| Formula | Symmetry | Functional | Result |
|---|---|---|---|
| orthorhombic ZnMg2Rb3As3 | Cmme | HSE06+D3 | magnetization M 0.00 μB/atom |
| tetragonal Hg2Rh4Fe2MgH | I4/mmm | r²SCAN | mass density 11.02 g/cm^3; E_compound − E_competing phases 42 meV per atom; E_coh 3.83 eV atom⁻¹; density of states at the Fermi energy 0.23 per eV per atom |